Computed values

r²SCAN predicts that orthorhombic Cu4TeSe5 in Pmmn has a mean Bader charge on copper atoms of 0.45 e, a mean Bader charge on tellurium atoms of -0.17 e and a mean Bader charge on selenium atoms of -0.32 e. r2SCAN+U gives rhombohedral MoBe2CsF8 in R-3 a mean Bader charge on cesium atoms of 0.95 e, a mean Bader charge on beryllium atoms of 1.78 e, a mean Bader charge on molybdenum atoms of 2.23 e and a mean Bader charge on fluorine atoms of -0.84 e. r2SCAN+U gives trigonal CaMnS2O8 in P-3m1 a mean Bader charge on calcium atoms of 1.71 e, a mean Bader charge on manganese atoms of 1.67 e, a mean Bader charge on sulfur atoms of 4.11 e and a mean Bader charge on oxygen atoms of -1.45 e. r²SCAN gives monoclinic Pd6Mg3Sc in P21/m a mean Bader charge on scandium atoms of 1.64 e, a mean Bader charge on magnesium atoms of 1.58 e and a mean Bader charge on palladium atoms of -1.06 e. r²SCAN gives tetragonal IrRuLa2P2O2 in P-4m2 a mean Bader charge on lanthanum atoms of 2.01 e, a mean Bader charge on ruthenium atoms of -0.04 e, a mean Bader charge on iridium atoms of -0.51 e, a mean Bader charge on phosphorus atoms of -0.39 e and a mean Bader charge on oxygen atoms of -1.34 e. r²SCAN gives triclinic AuMgBa4 in P-1 a mean Bader charge on barium atoms of 0.79 e, a mean Bader charge on magnesium atoms of -1.53 e and a mean Bader charge on gold atoms of -1.63 e. r²SCAN gives tetragonal Ga2Ir4MnCr in P4/mmm a mean Bader charge on chromium atoms of 1.11 e, a mean Bader charge on manganese atoms of 0.97 e, a mean Bader charge on iridium atoms of -0.92 e and a mean Bader charge on gallium atoms of 0.80 e. r2SCAN+U predicts that monoclinic Cr3Co5O16 in Cm has a mean Bader charge on cobalt atoms of 1.62 e, a mean Bader charge on chromium atoms of 2.11 e and a mean Bader charge on oxygen atoms of -0.90 e. r²SCAN gives monoclinic Al2Ag8Mg in C2/m a mean Bader charge on magnesium atoms of 1.57 e, a mean Bader charge on silver atoms of -0.46 e and a mean Bader charge on aluminum atoms of 1.04 e. r2SCAN+rVV10 predicts that La6NiRu2Cl3 in C2/m has a mean Bader charge on lanthanum atoms of 1.31 e, a mean Bader charge on nickel atoms of -1.51 e, a mean Bader charge on ruthenium atoms of -1.84 e and a mean Bader charge on chlorine atoms of -0.88 e. r²SCAN gives HfPd8In2 in C2/m a mean Bader charge on hafnium atoms of 1.87 e, a mean Bader charge on palladium atoms of -0.41 e and a mean Bader charge on indium atoms of 0.72 e. r²SCAN gives orthorhombic AlCu4Ca in Cmmm a mean Bader charge on calcium atoms of 1.38 e, a mean Bader charge on copper atoms of -0.66 e and a mean Bader charge on aluminum atoms of 1.24 e.